DFT results

WTlF7 (space group R3, rhombohedral) by r2SCAN+rVV10 => elastic shear modulus 9 GPa, elastic modulus (E) 25 GPa